{"formula": "gas-phase ion-pair formation e⁻ + Mo(CO)(PH3) → Mo(PH3)⁻ (as loosely held pieces) + CO⁺ + e⁻", "xc": "B2GP-PLYP-D3(BJ)//ωB97X-D3(BJ)", "remark": "not checked against measurements; a ground state's spin is unsure; the neutral has a lower form", "thermochemical threshold E_th(0 K) [eV]": 15.28}
{"formula": "gas-phase dissociative ionization e⁻ + SbCl2(OiPr) → SbCl(OiPr)⁺ + Cl + 2 e⁻", "xc": "B2GP-PLYP-D3(BJ)//ωB97X-D3(BJ)", "remark": "not checked against measurements", "thermochemical threshold E_th(0 K) [eV]": 10.88}
{"formula": "gas-phase dissociative ionization e⁻ + Y(vinyl)3 → Y(vinyl)2 + C2H3⁺ + 2 e⁻", "xc": "r²SCAN-D4//ωB97X-D3(BJ)", "remark": "not checked against measurements", "thermochemical threshold E_th(0 K) [eV]": 12.05}
{"formula": "the gas-phase ion-pair formation e⁻ + SeCl(NEt2) → SeCl⁻ + NEt2⁺ (rearranged) + e⁻", "xc": "B2GP-PLYP-D3(BJ)//ωB97X-D3(BJ)", "remark": "not checked against measurements", "thermochemical threshold E_th(0 K) [eV]": 5.05}
{"formula": "gas-phase ion-pair formation e⁻ + Sb(NMe2) → Sb⁻ + NMe2⁺ (rearranged) + e⁻", "xc": "ωB97M-V//ωB97X-D3(BJ)", "remark": "not checked against measurements; a ground state's spin is unsure", "thermochemical threshold E_th(0 K) [eV]": 6.56}
{"formula": "gas-phase ion-pair formation e⁻ + NiH(iPr-amd) → Ni(iPr-amd)⁺ + H⁻ + e⁻", "case": "iPr-amd: N,N'-diisopropylacetamidinato", "xc": "r²SCAN-D4//ωB97X-D3(BJ)", "remark": "not checked against measurements", "thermochemical threshold E_th(0 K) [eV]": 8.08}
{"formula": "the gas-phase ion-pair formation e⁻ + MnCp(CO)(SMe2) → Mn(CO)(SMe2)⁺ + Cp⁻ + e⁻", "xc": "r²SCAN-D4//ωB97X-D3(BJ)", "remark": "not checked against measurements", "thermochemical threshold E_th(0 K) [eV]": 7.63}
{"formula": "the gas-phase dissociative electron attachment e⁻ + MoCpH(CO) → MoH(CO)⁻ + Cp", "xc": "CCSD(T)//ωB97X-D3(BJ)", "remark": "not checked against measurements; some of this molecule's thresholds have a large triples correction; a ground state's spin is unsure", "thermochemical threshold E_th(0 K) [eV]": 3.18}
{"formula": "gas-phase dissociative ionization e⁻ + Pt(MeCp)HMe2 → PtHMe2⁺ + MeCp + 2 e⁻", "xc": "PBE0-D3(BJ)//ωB97X-D3(BJ)", "remark": "not checked against measurements", "thermochemical threshold E_th(0 K) [eV]": 10.16}
{"formula": "the gas-phase dissociative electron attachment e⁻ + MoCl(NCMe)2 → MoCl(NCMe)⁻ (rearranged) + MeCN", "case": "NCMe: acetonitrile", "xc": "r²SCAN-D4//ωB97X-D3(BJ)", "remark": "not checked against measurements", "thermochemical threshold E_th(0 K) [eV]": 0.60}
{"formula": "gas-phase dissociative ionization e⁻ + PMe2(NiPr2) → PMe(NiPr2)⁺ + CH3 + 2 e⁻", "xc": "B2GP-PLYP-D3(BJ)//ωB97X-D3(BJ)", "remark": "not checked against measurements", "thermochemical threshold E_th(0 K) [eV]": 8.74}
{"formula": "gas-phase dissociative electron attachment e⁻ + Zr(SiMe3)(OMe)3 → Zr(SiMe3)(OMe)2 + OCH3⁻", "xc": "ωB97M-V//ωB97X-D3(BJ)", "remark": "not checked against measurements", "thermochemical threshold E_th(0 K) [eV]": 3.70}